Simulation summary

According to HISS, Cu6 Ni1 Rh1 (space group P4/mmm) has a computed band gap Eg of 0.00 eV.
According to HSE06, magnesium indium selenide (space group I-42m) (+0.8% biaxial strain parallel to (110)) (remark: without LO-TO splitting) has a top zone-centre optical mode of 275 cm^-1.
At the rVV10 level, At2 Cd1 (space group R-3m) (at p = 1 GPa) shows a minimum optical phonon frequency ω_min at the Γ point (imaginary modes negative) of 38.39 cm^-1.
According to PBEsol, Cd1 Hg1 S1 Te1 (space group R3m) (remark: without LO-TO splitting) has a top zone-centre optical mode of 280 cm^-1.